Q: What does r2SCAN give for gallium(III) sulfide (Ga₂S₃) (P6₃cm)?
A: The heat of formation is -0.80 eV per atom.
As measured, Ga2S3 (Cc) has a formation enthalpy of -516.3 kJ/mol (298 K).

Q: What does r2SCAN give for a (011)-oriented Zr₃WReOsSi₃ surface (Pm)?
A: The γ_surf is 2.72 J m-2.

Task: estimate the r²SCAN+rVV10 result for a (10-11)-oriented TeS surface (P3₁21).
Answer: γ_surf 0.22 J m-2

Q: What does r²SCANh give for Zn₁₅PdSn₈O₃₂ (C2/m)?
A: The theoretical bandgap is 1.23 eV.

Q: What does HSE06 give for BeCO3 (P4122)?
A: The theoretical bandgap is 8.10 eV.

Q: What does band alignment in G0W0 (on r²SCAN's bands) give for the (20-1) surface of Ga2Se5 (C2/m) (remark: the crystal distorts in a learned potential)?
A: The quasiparticle ionisation energy (IE) from G_0W_0 is 6.14 eV, the depth of the G0W0 quasiparticle conduction band edge below the vacuum level is 4.32 eV, the E_v(CdTe) − E_v (G0W0, lowest-energy facet) is -0.15 eV, the limiting energy barrier from CdTe calculated with one-shot GW is -0.15 eV and the G₀W₀ CBO vs. CdTe at the lowest-energy facet is 0.17 eV.

Task: estimate the r2SCAN result for ScRh₆SiAs₃ (P-6m2).
Answer: modulus of rigidity (G) 69 GPa and elastic modulus (E) 187 GPa

Q: What does r2SCAN give for LiLa₂BiO₆ (P2₁/c)?
A: The crystal density is 7.14 g/cm^3 and the cohesive energy E_c is 5.45 eV per atom.